DFT results

When the reaction Ru(PhEt)(Et-chd) → Ru(PhEt)* + Et-chd* (Ru(PhEt)(Et-chd) = (1-ethyl-1,4-cyclohexadiene)(ethylbenzene)ruthenium) at a full inhibitor layer of ethanol (bound by EtOH → C2H5O* + ½ H2; 5.7 per nm²), less one molecule per cell, on clean Ru(0001) (1.57 nm² supercell, gas pressure 10 Pa) is calculated with transition-state theory on rev-vdW-DF2//r2SCAN+rVV10 (remark: not checked against measurements; a by-product's leaving isn't counted; from a constrained structure, not a true saddle; the inhibitors move aside, over an unknown barrier; the product can fall back, so it assumes a further step that takes 1 s; the top may be a constrained point on the way into the layer; with estimated vibrations), the log₁₀ of the net reaction rate per surface site (s⁻¹) at 150 °C, side reactions ignored is -26.1, the log₁₀ of the net reaction rate per surface site (s⁻¹) at 250 °C, side reactions ignored is -24.0 and the log₁₀ of the net reaction rate per surface site (s⁻¹) at 350 °C, side reactions ignored is -22.5.
When the reaction Mg (adatom) + Ga (top layer) → Mg (top layer) + Ga (adatom) (an adatom's exchange into the top layer) on clean GaSb(110) (1.58 nm² cell) is calculated with RPBE//r2SCAN+rVV10 (remark: not checked against measurements), the reaction energy (ΔE_rxn) is 0.18 eV and the reaction energy to the product at the most stable site found is 0.07 eV.
When oxygen vacancy near the a-HfO2/a-InGaZn4O7 interface (in the amorphous HfO2, 5.4 Å away from interface 1) is calculated with TASK (remark: one site in one model; shallow levels aren't counted; the defect moves or rebonds away from this site; a lower structure may be missing), the lowest-formation-energy charge state across the whole amorphous InGaZn4O7 band gap is 2 e.
When an O-vacancy defect near the SiO2/Si(001) interface, structure 3 (5.6 Å from interface 1 in a-SiO2, coordinated by 2 Si) is calculated with DFT-HSE06 (remark: one site in one model; shallow levels aren't counted), the stable charge state throughout the Si band gap is 0.00 e.
We ran r2SCAN + harmonic transition-state theory on a near-interface Ge dangling-bond defect backed by one Ge and two Si at SiO2 on relaxed Si0.5Ge0.5(001) (1.4 Å into the Si0.5Ge0.5 from interface 1, total charge 0, reaction: Ge-H → bare Ge + H in a nearby bond) (remark: one path at one site in one model; only H's modes are counted; no tunnelling; the same calculation in HSE06 missed its lab check) and found that its KIE (kH/kD) of the forward reaction at 125 °C is 2.0, its KIE (kH/kD) of the forward reaction at 400 °C is 1.7, its ratio of reverse rate constants for H and D, kr(H)/kr(D), at 125 °C is 1.7 and its ratio of reverse rate constants for H and D, kr(H)/kr(D), at 400 °C is 1.5.
We ran r2SCAN+rVV10//rev-vdW-DF2 on the Langmuir–Hinshelwood step MoOCl4* + Si(CH3)3* → MoOCl3* + SiCl(CH3)3* on Mo(110) (remark: the same calculation in rev-vdW-DF2 missed its lab check; the barrier may be far too high, as the path may not begin at the reactant's lowest pose; only an estimate, as no saddle converged) and found that its activation energy relative to the separately adsorbed reactants is 2.57 eV.
When Zr3Cu2Zn (Fd-3m) (r2SCAN structure) is calculated with r2SCAN + Boltzmann transport with a constant mean free path (remark: this method missed its lab check; the bands' parts of the mean Hall coefficient nearly cancel, so unequal scattering could change even its sign), the ordinary low-field Hall coefficient RH at 295 K (negative for electrons) is -1.19 ×10⁻¹⁰ m³/C.
When dissociative electron ionisation of an isolated SbCl3(OH2) molecule giving neutral SbCl2(OH2), Cl⁺ and 2 outgoing electrons is calculated with r2SCAN-D4//ωB97X-D3(BJ) (remark: not checked against measurements), the 0 K thermochemical threshold energy is 16.50 eV.
We ran B2GP-PLYP-D3(BJ)//ωB97X-D3(BJ) on the gas-phase dissociative ionization e⁻ + Rh(Me-amd)(C2H4)2 → Rh(C2H4)2⁺ + Me-amd + 2 e⁻ (Me-amd: N,N'-dimethylacetamidinato) (remark: not checked against measurements; a ground state's spin is unsure) and found that its 0 K thermochemical threshold energy is 10.45 eV.
When a Ge atom (bonded to 3 Si at 2.43 to 2.65 Å and 1 Ge at 2.46 Å; 2.0 Å from the defect's centre; 5.8 Å into the Si0.75Ge0.25 from the interface) at a Si vacancy (charge -1; spin moment 1 μB; 4.8 Å into the Si0.75Ge0.25 from the interface) in a stack of SiO2 on Si0.75Ge0.25(001) biaxially strained to the Si lattice constant is calculated with PBEsol ΔSCF on HSE06 geometries (remark: atoms' shifts narrowly missed their lab check; one small model of the interface; the alloy is an ordered stand-in), the screening contribution to the Ge 2p core-level shift, referenced to the average inside the Si0.75Ge0.25 without the defect is -0.17 eV.
We ran unimolecular rate theory on ωB97M(2)//PBE0-D3(BJ) on gaseous Al(iPr-amd)I2 (10 Pa in 100 Pa of N2, iPr-amd: N,N'-diisopropylacetamidinate) (remark: the same calculation in ωB97M-V missed its lab check on main-group rates) and found that its decadic logarithm of the maximum total rate coefficient for single-step unimolecular decomposition in s⁻¹ at 100 °C is -22.9, its decadic logarithm of the maximum total rate coefficient for single-step unimolecular decomposition in s⁻¹ at 200 °C is -14.1, its decadic logarithm of the maximum total rate coefficient for single-step unimolecular decomposition in s⁻¹ at 300 °C is -8.0, its decadic logarithm of the maximum total rate coefficient for single-step unimolecular decomposition in s⁻¹ at 400 °C is -3.7 and its lower-limit temperature for total one-step unimolecular decomposition at 0.01 s⁻¹ is 450 °C.
When an O atom (bonded to 2 In and 1 Zn; 2.81 Å from the defect) at an O vacancy (charge +2; the missing O was bonded to 3 In and 1 Zn; nearest metals In at 2.4 Å, In at 2.6 Å, Zn at 2.8 Å, In at 3.2 Å and Zn at 3.3 Å) in amorphous InGaZnO4 with a low mass density of 5.24 g cm⁻³ is calculated with DFT-r2SCAN (remark: not checked against measurements; a learned potential made the glass; includes a lasting rearrangement of the glass; without the cell's charged background, about 0.2 eV higher per unit of positive charge; with the core hole its sign may differ), the O 1s binding energy shift without final-state effects, relative to the O average in the defect-free film is -0.06 eV and the O 1s BE shift (initial state only, same atom, defective minus pristine) is 0.26 eV.
When a V(Al) center in orthorhombic NiAl3 (Pnma, No. 62) (Al(8d) site) is calculated with r2SCAN + defect scattering theory (remark: not checked against measurements), the direction-averaged residual resistivity per atomic percent in the dilute limit is 20.3 μΩ cm per at.%, the residual resistivity increase per at.% of defects along [100], dilute limit is 20.4 μΩ cm per at.%, the b-axis residual resistivity per atomic percent in the dilute limit is 16.6 μΩ cm per at.% and the Δρ0,c per at.% in the dilute limit is 23.9 μΩ cm per at.%.
We ran B2GP-PLYP-D3(BJ)//ωB97X-D3(BJ) on the gas-phase dissociative electron attachment e⁻ + CH2NMe2 → MeN=CH2 + CH3⁻ (parent molecule: dimethylaminomethyl radical) (remark: not checked against measurements) and found that its 0 K thermochemical threshold energy is 0.85 eV.
We ran r2SCAN ΔSCF on r2SCAN+rVV10 geometries on an N atom (in C9H24HfN3O3; bonded to 2 C and Hf; one of 3 alike) of the adsorbed product of the step O-Hf(NEtMe)3* + O3 → O-Hf(NEtMe)2(NMeCHMe-OOOH)* (earlier: Hf(NEtMe)4 binds at O-H and loses NEtMe as HNEtMe) on α-cristobalite SiO2(101) slab with single (Q3) silanols at a coverage of 4.9 nm⁻² (θ = 0.61 nm⁻²) (remark: not checked against measurements; the product may have lower forms) and found that its N 1s binding energy shift vs. N bound to 2 C and Hf in gaseous TEMAH is 0.13 eV, its initial-state component of the N 1s XPS chemical shift relative to nitrogen bonded to 2 C and Hf in gaseous tetrakis(ethylmethylamido)hafnium is 0.63 eV and its N 1s final-state shift vs. N bonded to 2 C and Hf in TEMAHf vapor is -0.50 eV.
When an O atom (bonded to 3 Ga; 3.47 Å from the defect) at interstitial H (charge +1; as a hydroxyl; nearest metals Ga at 2.4 Å, Ga at 2.5 Å, Ga at 2.7 Å, Ga at 3.1 Å and Ga at 3.3 Å) in amorphous Ga2O3 is calculated with DFT-r2SCAN (remark: not checked against measurements; a learned potential made the glass; includes a lasting rearrangement of the glass; without the cell's charged background, about 0.2 eV higher per unit of positive charge; with the core hole its sign may differ), the O 1s binding energy shift without final-state effects, relative to the O average in the defect-free film is 0.31 eV and the O 1s BE shift (initial state only, same atom, defective minus pristine) is -0.01 eV.